Computed values

## Cu$_{2}$O(100) with bridging OH at an areal density of 5.6/nm², standing in for copper's native oxide, reaction RuCpEt(CO)2 → C9H9O2Ru* + H* (by C-H scission; RuCpEt(CO)2 = dicarbonyl(cyclopentadienyl)(ethyl)ruthenium), lateral cell area: 1.43 nm²
HSE06-D3(BJ)//r2SCAN+rVV10 results
remark: r2SCAN+rVV10 missed its lab check on barriers
activation energy from the adsorbed state: 1.47 eV
E$_{TS}$ relative to the separated reactants: 0.54 eV

## gaseous WO2I, partial pressure 10 Pa in 100 Pa of N$_{2}$
unimolecular rate theory on PBE0-D3(BJ) results
remark: the same calculation in ωB97M-V missed its lab check on main-group rates
log10 of an upper bound on the summed rates of all one-step unimolecular decomposition channels in s⁻¹ at 100 °C: -33.7
log10 of an upper bound on the summed rates of all one-step unimolecular decomposition channels in s⁻¹ at 200 °C: -24.0
log10 of an upper bound on the summed rates of all one-step unimolecular decomposition channels in s⁻¹ at 300 °C: -17.8
log10 of an upper bound on the summed rates of all one-step unimolecular decomposition channels in s⁻¹ at 400 °C: -13.4

## perovskite SrTiO$_{3}$ with 1 Y and 1 Ta both substituting for Ti per 4 formula units, minimum-energy configuration among those sampled, fully optimized, P1 symmetry, a ≤ b ≤ c in pseudocubic notation, monodomain, clamped-cell response at 0 K
r2SCAN+rVV10 with PBEsol's Born charges and ε∞ results
remark: this method missed its lab check; the cell is polar, so this may be a frozen ferroelectric's response; omits the quantum motion that keeps real SrTiO3 non-polar
smallest principal component of the static permittivity tensor: 28.7
middle principal value of the diagonalised static permittivity tensor: 36.4
maximum static dielectric eigenvalue ε$_{max}$: 86.1

## gas-phase ligand-exchange reaction MoF$_{6}$ + AlH(CH$_{3}$)$_{2}$ → MoHF$_{5}$ + Al(CH$_{3}$)$_{2}$F
transition-state theory with Eckart tunneling on CCSD(T)//ωB97X-D3(BJ) results
remark: not checked against measurements; overstated, as the saddle lies below the reactants; the pair may be trapped as a complex; its basis overbinds saddles with such heavy atoms, so the barrier is probably too low
log10 k$_{HPL}$ at 100 °C (k in cm³/molecule/s): -13.7
log10 k$_{HPL}$ at 200 °C (k in cm³/molecule/s): -13.7
log10 k$_{HPL}$ at 300 °C (k in cm³/molecule/s): -13.7
log10 k$_{HPL}$ at 400 °C (k in cm³/molecule/s): -13.7